Computed values

LAK on r2SCAN geometries predicts that an O atom (bonded to 3 Ga; 3.19 Å from the defect) at an O vacancy (charge 0; the missing O was bonded to 2 In and 1 Zn; nearest metals Zn at 1.7 Å, In at 1.8 Å, In at 2.2 Å, Zn at 2.7 Å and Zn at 3.1 Å) in InGaZnO$_4$ with an amorphous structure (remark: such values missed their lab check; a learned potential made the glass) has a ¹⁷O quadrupole coupling C_Q (eQV_zz/h) of 3.61 MHz.